Compound, Space group, System, Theory, Result, observed
HfNbP, Pnma, -, r2SCAN meta-GGA, formation energy per atom -1.13 eV/atom, -
rhombohedral Ge₂TeSe, R-3m, "gap: G0W0, wavelength: 1064, thickness: 500", r2SCAN meta-GGA, theoretical Kane energy parameter of the lowest vertical band-to-band transition 0.12 eV, -
LuCr2Ga, Fm-3m, -, r2SCAN+rVV10, effective hole mass m_h* along the direction of largest mass 0.70 m0; splitting between the top two valence bands at the VBM 0.00 eV; smallest splitting between the lowest and next conduction bands near the conduction band minimum 0.35 eV; closest approach in energy of the top valence band to the next lower band around the VBM 0.00 eV, -
hexagonal ThIrSb, P6₃mc, -, r2SCAN meta-GGA, formation energy per atom -0.98 eV/atom, -
BaPd3Zn2, P6/mmm, -, "phonons alone in r2SCAN, at 300 K", mean free path of conduction electrons at 300 K with the r2SCAN meta-GGA 16.8 nm, -
orthorhombic ThSe₂, Amm2, -, r2SCAN meta-GGA, "clamped-ion dielectric permittivity ε(∞) 10.02; lowest optic-mode frequency ω_opt,min 31 cm-1; highest Γ-point phonon frequency including LO–TO splitting 225 cm-1; combined spectral width of the hyperbolic regions 120 cm-1; frequency of the softest polar mode 39 cm-1", -
monoclinic BaLu₂F₈, C2/m, -, r2SCAN meta-GGA, net magnetic moment μ 0.00 μB/atom, -
BaThTe4, P21, "gap: G0W0, wavelength: 1064, thickness: 500", r2SCAN+rVV10 with independent particles and G0W0's gap, ε_∞ (IPA) 20.22, -
Nd3LuN4, P4/mmm, -, r2SCAN meta-GGA, average volume per atom 16.3 A^3/atom, -
rhombohedral ZrI₂, R3m, -, r2SCAN+rVV10, formation energy per atom -1.02 eV/atom, ZrI2 (phase not stated): formation enthalpy -259.41 kJ/mol (298 K)
trigonal PtBrF, P3m1, -, r2SCAN+rVV10, theoretical E_gap 1.51 eV, -
monoclinic RbKCu₂H₄, C2, -, HSE06 hybrid DFT, theoretical E_gap 2.48 eV, -